Computed values

When a Pbcn Hf0.5Zr0.5O2 (111) slab in vacuum (8 cation layers) (indexed on a 4.9 × 5.7 × 5.2 Å cell, Hf and Zr in alternate planes, bare) is calculated with LDA on r2SCAN+rVV10 geometries (remark: not checked against measurements), the E_rel of the parent crystal (reference: bulk monoclinic P21/c) is 194.4 meV per cation.